According to transition-state theory on ωB97M-V//r2SCAN+rVV10, the reaction [C2H3O2]* + Hf(MeCp)2Me(OMe) → Me* + [C2H3O2]Hf(MeCp)2(OMe)* (Hf(MeCp)2Me(OMe) = methoxo(methyl)bis(methylcyclopentadienyl)hafnium) at a full inhibitor layer of acetic acid (bound by AcOH + OH* → C2H3O2* + H2O; 6.7 per nm²), less one molecule per cell, on a-HfO2 with a surface OH coverage of 6.7 per nm² (lateral cell area 1.19 nm², under 10 Pa of gas) (remark: not checked against measurements; one patch of a glass that a learned potential made; the product can fall back, so it assumes a further step that takes 1 s; with estimated vibrations) has a lg(r_net / s⁻¹) per site, competing pathways excluded, T = 150 °C of -21.3, a lg(r_net / s⁻¹) per site, competing pathways excluded, T = 250 °C of -20.5 and a lg(r_net / s⁻¹) per site, competing pathways excluded, T = 350 °C of -20.0.
According to transition-state theory on optB88-vdW//r2SCAN+rVV10, the reaction Hf(NMe2)4 → Hf(NMe2)3* + NMe2* (Hf(NMe2)4 = tetrakis(dimethylamido)hafnium) at a full inhibitor layer of 3-hexyne (bound by hexyne → C6H9* + ½ H2; 3.4 per nm²), less one molecule per cell, on bare (0001) face of cobalt (lateral cell area 1.47 nm², under 10 Pa of gas) (remark: not checked against measurements; from a constrained structure, not a true saddle; the product can fall back, so it assumes a further step that takes 1 s; with estimated vibrations) has a lg(r_net / s⁻¹) per site, competing pathways excluded, T = 150 °C of -25.5, a lg(r_net / s⁻¹) per site, competing pathways excluded, T = 250 °C of -24.2 and a lg(r_net / s⁻¹) per site, competing pathways excluded, T = 350 °C of -23.3.
At the transition-state theory on r2SCAN+rVV10 level, the reaction OH* + phenol → OPh* + H2O on a-SiO2 with a surface OH coverage of 4.1 per nm² (lateral cell area 1.45 nm², under 10 Pa of gas) (remark: this method missed its lab check on sticking probabilities; one patch of a glass that a learned potential made; the adsorbed and transition states count from slightly different forms of the surface; the slab has a lower form) shows a lg(r_net / s⁻¹) per site, competing pathways excluded, T = 150 °C of -4.9, a lg(r_net / s⁻¹) per site, competing pathways excluded, T = 250 °C of -4.1, a lg(r_net / s⁻¹) per site, competing pathways excluded, T = 350 °C of -3.6 and a lg(r_net / s⁻¹) per site, competing pathways excluded, T = 450 °C of -3.2.
At the transition-state theory on r2SCAN+rVV10 level, the reaction Hf(NMe2)4 → C8H23HfN4* + H* (by C-H scission; Hf(NMe2)4 = tetrakis(dimethylamido)hafnium) at a full inhibitor layer of acetylacetone (enol) (bound by Hacac → C5H7O2* + ½ H2; 3.3 per nm²) on bare Mo(110) (1.54 nm² cell, gas at 10 Pa) (remark: not checked against measurements; a product has no bond to the surface, and might desorb; assumes that the H is carried off; with estimated vibrations) shows a lg(r_net / s⁻¹) per site, competing pathways excluded, T = 150 °C of -23.4, a lg(r_net / s⁻¹) per site, competing pathways excluded, T = 250 °C of -20.1 and a lg(r_net / s⁻¹) per site, competing pathways excluded, T = 350 °C of -17.8.
At the transition-state theory on rev-vdW-DF2//r2SCAN+rVV10 level, the reaction HfCp(NMe2)3 → Hf(C5H5)(NMe2)2* + NMe2* (HfCp(NMe2)3 = (cyclopentadienyl)tris(dimethylamido)hafnium) at a full inhibitor layer of CF3COOH (bound by CF3COOH → C2O2F3* + ½ H2; 6.3 per nm²), less one molecule per cell, on bare (0001) face of ruthenium (lateral cell area 1.57 nm², under 10 Pa of gas) (remark: not checked against measurements; an unconfirmed saddle; the adsorbed precursor is ionized, so this holds only at about one per cell; the inhibitors move aside, over an unknown barrier; the product can fall back, so it assumes a further step that takes 1 s; with estimated vibrations) shows a lg(r_net / s⁻¹) per site, competing pathways excluded, T = 150 °C of -34.0, a lg(r_net / s⁻¹) per site, competing pathways excluded, T = 250 °C of -31.4 and a lg(r_net / s⁻¹) per site, competing pathways excluded, T = 350 °C of -29.6.
According to transition-state theory on optB88-vdW//r2SCAN+rVV10, the reaction O-H* + Ru(EtCp)2 → O-Ru(EtCp)* + EtCpH (Ru(EtCp)2 = bis(ethylcyclopentadienyl)ruthenium) at a full inhibitor layer of bis(dimethylamino)dimethylsilane (bound by SiMe2(NMe2)2 + H* → SiC4H12N* + C2H7N; 2.0 per nm²), less one molecule per cell, on a-TiO2 with a surface OH coverage of 4.1 per nm² (lateral cell area 1.46 nm², under 10 Pa of gas) (remark: not checked against measurements; from a constrained structure, not a true saddle; one patch of a glass that a learned potential made; with estimated vibrations) has a lg(r_net / s⁻¹) per site, competing pathways excluded, T = 150 °C of -11.5, a lg(r_net / s⁻¹) per site, competing pathways excluded, T = 250 °C of -8.8 and a lg(r_net / s⁻¹) per site, competing pathways excluded, T = 350 °C of -6.8.
At the transition-state theory on ωB97M-V//r2SCAN+rVV10 level, the reaction [C4H7O2]* + HfCl4 → Cl* + [C4H7O2]HfCl3 at a full inhibitor layer of butanoic acid (bound by nPrCOOH + NH2* → C4H7O2* + NH3; 4.3 per nm²), less one molecule per cell, on amorphous Si3N4 with 4.3 NH2 and 4.3 NH per nm² (1.16 nm² cell, gas at 10 Pa) (remark: not checked against measurements; an unconfirmed saddle; its edge-sharing tetrahedra may be unusually reactive; one patch of a glass that a learned potential made; the slab has a lower form; with estimated vibrations) shows a lg(r_net / s⁻¹) per site, competing pathways excluded, T = 150 °C of -10.9, a lg(r_net / s⁻¹) per site, competing pathways excluded, T = 250 °C of -6.3 and a lg(r_net / s⁻¹) per site, competing pathways excluded, T = 350 °C of -3.5.
At the transition-state theory on r2SCAN+rVV10 level, the reaction [C4H7O]* + Hf(MeCp)2Me(OMe) → Me* + [C4H7O]Hf(MeCp)2(OMe)* (Hf(MeCp)2Me(OMe) = methoxo(methyl)bis(methylcyclopentadienyl)hafnium) at a full inhibitor layer of butanal (bound by butanal → C4H7O* + ½ H2; 4.0 per nm²), less one molecule per cell, on bare (110) face of tungsten (lateral cell area 1.48 nm², under 10 Pa of gas) (remark: not checked against measurements; from a constrained structure, not a true saddle; the product can fall back, so it assumes a further step that takes 1 s; with estimated vibrations) shows a lg(r_net / s⁻¹) per site, competing pathways excluded, T = 150 °C of -4.0, a lg(r_net / s⁻¹) per site, competing pathways excluded, T = 250 °C of -5.1 and a lg(r_net / s⁻¹) per site, competing pathways excluded, T = 350 °C of -7.0.